crystal & space group & system & functional & remark & result \\
\hline
Fe_Ga-H complex near the a-SiO$_2$/a-InGaZnO$_4$ interface & - & 2.6 angstroms inside the InGaZnO$_4$ (amorphous) from interface 1 & HSE06 & one site in one model; shallow levels aren't counted; includes a wider rearrangement of the stack & preferred charge state for a Fermi level at the valence band top of amorphous InGaZnO$_4$ 3 e; stable charge state at the CBM of amorphous InGaZnO$_4$ 1 e \\
vapor-phase conversion of SnH$_2$(CH$_3$)$_2$ and BH$_3$ into SnH$_3$(CH$_3$) and BH$_2$CH$_3$ by exchange of ligands & - & - & CCSD(T)//ωB97X-D3(BJ) & not checked against measurements & heat of reaction ΔH at 298 K -24.4 kJ/mol \\
the reaction HCl* → Cl* + H* on Al/Co-terminated CoAl(110) precovered with 7.7 Cl per nm² & - & 0.91 nm² cell & r2SCAN+rVV10//rev-vdW-DF2 & the same calculation in rev-vdW-DF2 missed its lab check on clean surfaces' barriers; any barrier to entering the layer is left out; the saddle is mainly another motion than the bond's breaking; the slab's lower magnetic state isn't used & apparent activation energy relative to the gas-phase reactant 0.13 eV \\
GaN & - & complex of P at the N position and Fe at the Ga position ($\mathrm{P_{N}}$–$\mathrm{Fe_{Ga}}$), charge 0, spin 5/2, about C3v symmetry, nucleus: Ga with 4 N at 1.94 to 1.96 Å, 3.22 Å from the atom with the most spin, mean of 6 alike & r2SCAN on HSE06 geometries & the isotropic part lacks core polarization; in a test radical the isotropic part was over 25% off the all-electron value & isotropic hyperfine parameter a(⁶⁹Ga) 8.83 MHz; ⁶⁹Ga anisotropic hyperfine parameter b (A∥ = a + 2b) 1.02 MHz \\
SiO2 on the polar faces of GaN & - & Ga dangling bond (backed by three N) with Ge in place of the Ga (charge +1; spin moment 1 μB; 0.7 Å into the GaN from the interface at the Ga face (0001) of GaN; nearest its centre are Ge at 0.0 Å, N at 1.9 Å and N at 1.9 Å) in a stack & PBEsol on HSE06 geometries & atoms' shifts narrowly missed their lab check; one small model of the interface & initial-state O 1s binding energy shift due to the defect, for a single atom 3.2 Å from the defect centre 0.65 eV; initial-state Ga 2p binding energy shift due to the defect, for a single atom 3.3 Å from the defect centre 0.63 eV; initial-state N 1s binding energy shift due to the defect, for a single atom 3.3 Å from the defect centre 0.49 eV; initial-state O 1s binding energy shift due to the defect, for a single atom 3.3 Å from the defect centre 0.51 eV; initial-state O 1s binding energy shift due to the defect, for a single atom 3.4 Å from the defect centre 0.51 eV \\
amorphous gallium-zinc oxide (1:5 Ga:Zn) & - & Zn atom (bonded to 4 O; 3.22 Å from the defect) at an O vacancy holding one H (charge -1; as H on metal; the missing O was bonded to 4 Zn; nearest metals Zn at 1.6 Å, Zn at 1.8 Å, Zn at 1.8 Å, Zn at 2.5 Å and Zn at 3.4 Å) & r2SCAN & such values missed their lab check; a learned potential made the glass; metals trap two of the electrons, and in HSE06 such forms are almost never as stable as charge +1 & ⁶⁷Zn NQCC (C_Q) -18.8 MHz; EFG tensor asymmetry 0.35 \\
S-decorated O vacancy near the interface of amorphous Al$_2$O$_3$ on amorphous In$_3$GaZn$_2$O$_8$ & - & 0.4 angstroms inside the Al$_2$O$_3$ (amorphous) from interface 1 & HISS & one site in one model; the passivant doesn't stay bonded at the defect; its depth differs with its charge; the same calculation in HSE06 missed its lab check & (+6/+4) charge transition level above the VBM of amorphous In$_3$GaZn$_2$O$_8$ 1.67 eV; (+4/+2) charge transition level above the VBM of amorphous In$_3$GaZn$_2$O$_8$ 2.33 eV; (+4/0) charge transition level above the VBM of amorphous In$_3$GaZn$_2$O$_8$ 2.28 eV \\
MgO & - & complex of a missing O atom and Ga at the Mg position ($\mathrm{v_{O}}$–$\mathrm{Ga_{Mg}}$), charge: 0 e, electron spin: 1/2, point group: ~C4v & r2SCAN on HSE06 geometries & - & N↑ − N↓ summed over all Ga atoms 0.22 electrons; N↑ − N↓ summed over all Mg atoms 0.44 electrons; N↑ − N↓ summed over all O atoms 0.34 electrons \\
amorphous SiO$_2$ surface with 4.1 OH groups per nm² & - & band of the O-H stretch of OH bonded to Si (2 modes per cell) at the reacting site after the step O-H* + O-MoOCl3* → (O)2MoOCl2* + HCl (earlier: MoOCl4 binds at O-H and loses Cl as HCl), A$_{cell}$ = 1.5 nm² & PBEsol & one small patch, and a learned potential made the glass; another conformer than in r2SCAN+rVV10; the product may have lower forms & average bond length for the stretching mode 0.970 Å \\
adsorbed Sb cluster of size n = 3 on Cu(100) & - & lowest-energy structure found, unreacted with the surface & r2SCAN+rVV10 & this method missed its lab check & per-atom dissociation energy of the supported cluster into isolated adatoms 0.01 eV; E$_{detach}$ (one atom to an isolated adatom) -0.09 eV; E$_b$ = (E$_{slab}$ + n E$_{atom}$ − E$_{cluster}$/slab)/n 3.83 eV \\
amorphous indium-zinc oxide (5:1 In:Zn) & - & O atom (bonded to 3 In and 1 Zn; 2.56 Å from the defect) at an O vacancy holding one H (charge -1; as H on metal; the missing O was bonded to 3 In; nearest metals In at 1.9 Å, In at 2.0 Å, In at 3.4 Å, In at 3.5 Å and Zn at 3.5 Å) & LAK on r2SCAN geometries & such values missed their lab check; a learned potential made the glass; it may ionize in a larger cell; metals trap two of the electrons, and in HSE06 such forms are almost never as stable as charge +1 & NQCC C_Q for ¹⁷O -1.36 MHz \\
CdTe & - & complex of the H interstitial and a missing Cd atom ($\mathrm{H_{i}}$–$\mathrm{v_{Cd}}$), lowest formation energy configuration for each q & DD-r2SCAN & not checked against measurements & P$_{min}$ (q = +1, E$_F$ at VBM), lowest principal value of the elastic dipole tensor P$_{ij}$ (P > 0 for expansion) 0.0 eV; middle eigenvalue of the elastic dipole tensor, charge state +1, E$_F$ at the valence band maximum (positive for lattice expansion) 2.5 eV; highest elastic dipole principal value for the defect with charge +1, Fermi level at the top of the valence band (expansion positive) 5.2 eV \\
polar o-phase (Pca21) ZrO$_2$ (001) film with 6 layers of metal ions and vacuum on both sides & - & polar axis along c, 1×2 supercell, positive face with 2 added OH⁻ and negative face with 2 added H⁺, 1 substitutional Sn on Zr per 53 Å² cell, dopants in the middle layers & r2SCAN+rVV10 & not checked against measurements & solution energy (taking up rutile SnO2 and giving off monoclinic ZrO2) 0.412 eV per Sn \\
amorphous gallium-zinc oxide (5:1 Ga:Zn) & - & Ga atom (neighbours O at 1.81, 1.84, 1.86 and 1.86 Å; nearest metal Ga at 2.99 Å; 4.68 Å from the defect) at an O vacancy holding one H (charge 0; as H on metal; the missing O was bonded to 3 Ga; nearest metals Ga at 2.0 Å, Ga at 2.0 Å, Ga at 2.1 Å, Ga at 3.2 Å and Ga at 3.4 Å) & LAK on r2SCAN geometries & a learned potential made the glass; it may ionize in a larger cell; this form is never the stable one in HSE06 & spin-up minus spin-down s-electron count in the atomic PAW sphere 0.010 electrons; p-orbital spin population in the atom's PAW sphere 0.004 electrons; local d spin magnetization in the PAW sphere 0.001 electrons \\
bare Ni(111) & - & ordered monolayer of the alkyne C10H18 (R-C≡CH → RCC* + ½ H2, R = octyl) & r2SCAN+rVV10 on rev-vdW-DF2 geometries & not checked against measurements; a small difference, which magnifies errors & ΔE per added molecule (3.85 → 4.81 molecules/nm², ΔE < 0 favorable) -2.8 eV; ΔE per added molecule (4.81 → 5.50 molecules/nm², ΔE < 0 favorable) -2.4 eV \\
W$_2$C & P$\bar{3}$1m & Ta solute, element-rich limits at μ$_i$ = μ$_i$(pure element) or where a vacancy formation energy reaches zero, other compounds neglected & RPBE on r2SCAN geometries & not checked against measurements & equilibrium activation energy for diffusion by the interstitial mechanism, relative to its most stable site (W-rich limit) 8.18 eV; equilibrium activation energy for diffusion by the interstitial mechanism, relative to its most stable site (C-rich limit) 8.24 eV \\
SiCl3CH3 adsorbed on Co(0001) & - & - & detailed balance with unit sticking on r2SCAN+rVV10//rev-vdW-DF2 & the same calculation in rev-vdW-DF2 missed its lab check on binding energies & desorption rate constant at 200 °C, log10(k/s⁻¹) 10.2; desorption rate constant at 300 °C, log10(k/s⁻¹) 11.1; desorption rate constant at 400 °C, log10(k/s⁻¹) 11.8 \\
an extra Sn atom in organosilicate glass (SiCOH) with one methyl group to each Si & - & mean over cells' lowest sites & r2SCAN+rVV10 on r2SCAN geometries & not checked against measurements; the glass is a bond-switching model & (+1/+2) level relative to the valence band maximum 1.62 eV; (0/+1) level relative to the valence band maximum 2.41 eV \\
α-Al2O3 & R-3c & Mg on Al's site next to Si on Al's site, charge +1, spin 1/2, about C1 symmetry, nucleus: O with 4 Al at 1.88 to 2.04 Å, 2.47 Å from the atom with the most spin & PBEsol on HSE06 geometries & - & ¹⁷O hyperfine coupling (A$_{xx}$ + A$_{yy}$ + A$_{zz}$)/3 -12.0 MHz; anisotropic ¹⁷O hyperfine coupling constant b (A∥ = a + 2b) -28.9 MHz; e²qQ/h for ¹⁷O -1.38 MHz; ∫(ρ↑ − ρ↓) dV over the atom's Voronoi cell 0.179 electrons \\
O3≡Ge• dangling bond near the GeO$_2$/Ge(110) interface & - & 2.0 Å into the amorphous GeO2 from interface 2, total charge 0, reaction: Ge• + H2 → Ge-H + H & HISS & one path at one site in one model; not checked against measurements & activation barrier in the forward direction 1.03 eV; activation energy of the reverse reaction 0.09 eV; total-energy change from initial to final state 0.94 eV \\
C diffusion into the Mo(100) surface & - & 1.3 C/nm², most stable site at depth ≤ 2.15 Å → most stable site at 2.15–4.3 Å depth & r2SCAN+rVV10 + harmonic transition-state theory on rescaled rev-vdW-DF2 geometries and vibrations & the same calculation in rev-vdW-DF2 missed its lab check & log₁₀ rate constant (s⁻¹) at 200 °C -9.0; log₁₀ rate constant (s⁻¹) at 300 °C -5.2; log₁₀ rate constant (s⁻¹) at 400 °C -2.4 \\
H$_2$O$_2$ on the unhydroxylated, clean rutile SnO$_2$(110) slab & - & intact molecule, surface coverage 0.78 nm^-2 & RPBE-D3//r2SCAN+rVV10 & depends on the slab's thickness; at best metastable, as a reacted form is lower in r2SCAN+rVV10 & electronic adsorption energy ΔE$_{ads}$, exothermic negative -1.19 eV \\
HF-mediated Hf–O bond scission in the HfO$_2$ model cluster Hf(OH)$_3$-OHf(OH)$_3$ in water & - & explicit solvation by 4 further H2O, 1 mol dm⁻³ etchant, mechanism in which the metal first coordinates the new ligand & ωB97M-V/SMD//B3LYP-D4 & this method missed its lab check; the metal has fewer neighbors than in many solids, so may react far more easily than its film; the metal may hold too few waters; ωB97M-V's barriers on metals are below measured ones; forms with a further bridge, which can be much lower, were left out & Gibbs free energy barrier at 25 °C (largest rise from the reactants or any preceding minimum) 55.3 kJ/mol; log10 of the pseudo-first-order Eyring rate constant per bond in s⁻¹ at 25 °C and 1 mol/L etchant 3.1 \\
AlN(0001), with three F for every four top Al atoms, after adsorbing 6.0 HF per nm² & - & 1.00 nm² cell & HSE06//r2SCAN+rVV10 & a rebuilt layer, which a real surface needn't reach; the polar slab has an unscreened field & vacuum level shift relative to the unmodified surface, referenced to the electrostatic potential deep in the slab -0.23 eV \\
Ga–P bond oxidation in Ga(OH)$_2$(H$_2$O)-PH$_2$ (GaP cluster model) by aqueous H$_2$O$_2$ & - & 1 M etchant, +6 explicit H2O, multi-step oxidation & PBE0-D3(BJ)/SMD//B3LYP-D4 & this method missed its lab check; the change with temperature is unreliable; the metal has fewer neighbors than in many solids, so may react far more easily than its film; the metal may hold too few waters; ωB97M-V's barriers on metals are below measured ones & log10 of the pseudo-first-order Eyring rate constant per bond in s⁻¹ at 80 °C and 1 mol/L etchant 0.3 \\
InP & - & complex of a missing P atom and Se at the P position ($\mathrm{v_{P}}$–$\mathrm{Se_{P}}$), charge +1, spin 1/2, about C1 symmetry, nucleus: P with 4 In at 2.55 to 2.56 Å, 2.56 Å from the atom with the most spin & HSE06 & this charge is never the stable one & ∫(ρ↑ − ρ↓) dV over the atom's Voronoi cell 0.052 electrons; site-projected net spin of s character (PAW sphere) 0.005 electrons; p-orbital spin population in the atom's PAW sphere 0.024 electrons; d-projected spin magnetization within the atom's PAW sphere 0.001 electrons \\
Mn substituting for Co at the coincidence interface of Si-terminated CoSi2(111) with Si-terminated 3C-SiC(111) & - & one solute atom per 1.10 nm², matched at 9:13 surface cells, rotated by 13.9°, SiC strained by 1.5% and 1.5% & r2SCAN & not checked against measurements; an idealized interface, with no sites tried inside the SiC & min E$_{seg}$ vs. substitutional solute in bulk CoSi$_2$ (E$_{seg}$ < 0: segregation favored) -0.50 eV \\
the aqueous cleavage of the Si-H bond of SiH(NH2)2-H (a cluster model of hydrogen-rich nitride or polysilazane) by OH⁻ & - & 3 further explicit waters, etchant at 1 mol/L, associative path & ωB97M-V/SMD//B3LYP-D4 & this method missed its lab check & electronic energy of the product complex relative to the isolated reactants -120.9 kJ/mol \\
amorphous InGaZnO4 (cooled at 3 K/ps) & - & Ga atom (bonded to 4 O; 2.93 Å from the defect) at interstitial H (charge -1; as H on metal; nearest metals In at 1.8 Å, Zn at 2.5 Å, Ga at 2.9 Å, In at 3.1 Å and Ga at 3.1 Å) & HSE06 on r2SCAN geometries & such values missed their lab check; a learned potential made the glass; usually not the lowest form at this charge; includes a lasting rearrangement of the glass & gallium-71 quadrupolar coupling C_Q 12.1 MHz \\
gaseous Rh(PMe3) & - & name: (trimethylphosphine)rhodium & G0W0@ωB97X-D3(BJ)//ωB97X-D3(BJ) & not checked against measurements & binding energy of the occupied level numbered 1 from the HOMO, degenerate sets counted once 6.0 eV; binding energy of the occupied level numbered 2 from the HOMO, degenerate sets counted once 6.6 eV; binding energy of the occupied level numbered 3 from the HOMO, degenerate sets counted once 7.2 eV; binding energy of the occupied level numbered 4 from the HOMO, degenerate sets counted once 7.7 eV; binding energy of the occupied level numbered 5 from the HOMO, degenerate sets counted once 8.3 eV; binding energy of the occupied level numbered 6 from the HOMO, degenerate sets counted once 10.3 eV \\
amorphous indium-gallium oxide (1:1 In:Ga) & - & O atom (bonded to 1 In and 2 Ga; 3.96 Å from the defect) at an O vacancy holding two H (charge 0; as two H on metals; the missing O was bonded to 2 In and 1 Ga; nearest metals Ga at 1.7 Å, In at 2.2 Å, In at 2.2 Å, In at 3.6 Å and Ga at 3.7 Å) & r2SCAN & not checked against measurements; a learned potential made the glass; with the core hole its sign may differ & initial-state ΔBE(O 1s) vs. the O mean in the defect-free film -0.12 eV; initial-state contribution to the O 1s binding energy shift, referenced to the same atom with no defect present 0.01 eV \\
luzonite Ga3AlAs4 & P-43m & Pd on Al's site, an ordered alloy & DD-RSH-CAM & less sure for a partly filled d or f shell; a charge may not be stable & (−3/−2) level relative to the valence band maximum 1.86 eV; (−3/−2) level's depth below the conduction band minimum 0.03 eV \\